Computed values

AlClF* → AlCl* + F* on the Al-terminated NiAl(100) surface; RPBE//rev-vdW-DF2 (remark: this method puts whole depositions too far uphill); reaction energy at infinite separation of the adsorbed species: -0.56 eV
the reaction Al(N(CH3)2)(hfac)* → Al(N(CH3)2)* + hfac* on Al/Cu-terminated η2-CuAl(001) (axes b < c < a), hfac: hexafluoroacetylacetonate; optB88-vdW//rev-vdW-DF2 (remark: this method puts whole depositions too far uphill); reaction energy at infinite separation of the adsorbed species: 0.75 eV
the reaction Hf(NH3)Cl* → HfCl* + NH3* on Hf/N-terminated HfN(100); optB88-vdW//rev-vdW-DF2 (remark: this method puts whole depositions too far uphill); reaction energy at infinite separation of the adsorbed species: 0.05 eV
step Si<sub>3</sub>H<sub>8</sub>* + I* → SiH<sub>3</sub>SiH<sub>2</sub>SiH<sub>2</sub>* + HI* on tetragonal MoSi<sub>2</sub>(110) terminated by Mo/Si; rev-vdW-DF2 (remark: not checked against measurements; an adsorbate has partly split; a bond is so stretched that an adsorbate may be little more than its pieces); reaction energy at infinite separation of the adsorbed species: 1.04 eV
loss of one O atom from adsorbed HCOOH to the Mo(110) surface, leaving CHOH* and O*, at a CO precoverage of 7.1 per nm², 1.12 nm² cell; rev-vdW-DF2 (remark: not checked against measurements); reaction energy at infinite separation of the adsorbed species: -1.01 eV
the reaction SiI2N(CH3)2* → N(CH3)2* + SiI2* on Si-terminated Mo5Si3(110); r2SCAN+rVV10//rev-vdW-DF2 (remark: not checked against measurements); reaction energy at infinite separation of the adsorbed species: -0.72 eV
the reaction AlH2(Me-amd)* → AlH(Me-amd)* + H* on Al/Ru-terminated RuAl(110), Me-amd: N,N'-dimethylacetamidinate; RPBE//rev-vdW-DF2 (remark: this method puts whole depositions too far uphill); reaction energy at infinite separation of the adsorbed species: 0.14 eV
loss of one H atom from adsorbed N<sub>2</sub>H<sub>4</sub> to the Ir(211) surface, leaving NH<sub>2</sub>NH* and H*, at a CH<sub>2</sub>CHCH<sub>2</sub> precoverage of 1.8 per nm², 1.09 nm² cell; rev-vdW-DF2 (remark: not checked against measurements); reaction energy at infinite separation of the adsorbed species: -0.71 eV
otherwise H-covered Ge(001) with a (2×1) reconstruction, reaction PHC(CH3)3* → PH2* + CH2C(CH3)2(g) (β-hydride elimination; the group's β H atom goes to the P atom that bore the alkyl) at the two atoms of one dimer (Ge-PHC(CH3)3 and Ge-H), 2.56 nm² cell; RPBE//r2SCAN+rVV10 (remark: not checked against measurements); ΔE to the non-interacting products (reaction energy): 0.26 eV; energy of reaction to the adsorbed products (desorption not included): 0.51 eV; desorption energy of the volatile product: -0.24 eV
the reaction Al(C2H5)Cl2* → Al(C2H5)Cl* + Cl* on Al/Cu-terminated θ-CuAl2(101); RPBE//rev-vdW-DF2 (remark: this method puts whole depositions too far uphill); reaction energy at infinite separation of the adsorbed species: -0.02 eV
bare α-quartz SiO2(0001), closed by siloxane bridges, reaction AlMe3 → AlMe2* + Me* (dissociative adsorption), 1.44 nm² cell; HSE06-D3(BJ)//r2SCAN+rVV10 (remark: not checked against measurements; another bond may react more easily; may be largely strain); reaction energy relative to the separated reactants: 1.48 eV
the reaction CH2OH* → CHOH* + H* on Si/Ti-terminated C54-TiSi2(131) (axes a < b < c); r2SCAN+rVV10//rev-vdW-DF2 (remark: not checked against measurements); reaction energy at infinite separation of the adsorbed species: 0.31 eV